DFT results

We ran transition-state theory on r2SCAN+rVV10 on the reaction O-H* + Si2Cl6 → O-Si(SiCl3)Cl2* + HCl (first ligand exchange; SiCl3 = trichlorosilyl) on dried amorphous SiO2, with strained, exposed Si and 1.4 free OH per nm² (simulation cell of area 1.45 nm²) (remark: this method missed its lab check on barriers; may bind too strongly, as part of the slab is held; one patch of a glass that a learned potential made) and found that its log10(kf/s⁻¹) at 100 °C starting from the adsorbed pre-reaction complex is -0.1, its log10(kf/s⁻¹) at 200 °C starting from the adsorbed pre-reaction complex is 2.3, its log10(kf/s⁻¹) at 300 °C starting from the adsorbed pre-reaction complex is 3.8 and its log10(kf/s⁻¹) at 400 °C starting from the adsorbed pre-reaction complex is 4.9.